DFT results

At the r²SCAN with HSE06 band edges level, the point defect V_P in ordered ZnSnAs₀.₅P₁.₅ (C2) (growth environment most conducive to this defect, lattice site 4c (0.25, 0.26, 0.77)) (remark: further charges may be stable) shows a formation energy with Fermi level in mid gap of 1.35 eV.